DFT results

perovskite superlattice with SrTiO3 and CaTiO3 layered parallel to the (110) plane, 1 and 3 cation planes in turn, stress-free, space group Pcc2, pseudocubic axes a ≤ b; r2SCAN+rVV10 (remark: not checked against measurements; the cell is polar, so this may be a frozen ferroelectric's response; omits the quantum motion that keeps real SrTiO3 non-polar); point-charge polarization with formal ionic charges: 23.7 μC cm⁻²
anatase TiO2 with 1 Bi for Ti and 1 F for O in 16 formula units, lowest arrangement found, stress-free, space group P1, the ideal anatase cell's axes a ≤ b; LDA (remark: not checked against measurements; functionals give different space groups; the cell is polar, so this may be a frozen ferroelectric's response; includes local shifts around the defects); point-charge polarization with formal ionic charges: 3.3 μC cm⁻²
(Na, Ta) co-substituted perovskite BaTiO3 (2 Na on Ba sites and 2 Ta on Ti sites per 8 formula units), stress-free SQS, one configuration, sp. gr. Cm, pseudocubic c ≥ b ≥ a; r2SCAN+rVV10 (remark: not checked against measurements; the cell is polar, so this may be a frozen ferroelectric's response; includes local shifts around the defects); point-charge polarization with formal ionic charges: 19.7 μC cm⁻²
Cd-substituted perovskite CaTiO3 (1 Cd on Ca sites per 8 formula units), σ = 0, SG Pm, a_pc ≤ b_pc ≤ c_pc; r2SCAN+rVV10 (remark: not checked against measurements; the perovskite cell's tilts and polarity may come from its cation order; the cell is polar, so this may be a frozen ferroelectric's response; includes local shifts around the defects); point-charge polarization with formal ionic charges: 9.7 μC cm⁻²
Sr-deficient perovskite SrZrO3 with 1 Sr-site vacancy and 1 Sr-site Zr per 8 f.u., lowest-energy configuration found, zero stress, Pmm2, pseudocubic axes a ≤ b ≤ c; PBEsol (remark: not checked against measurements; the cell is polar, so this may be a frozen ferroelectric's response; includes local shifts around the defects); point-charge polarization with formal ionic charges: 11.7 μC cm⁻²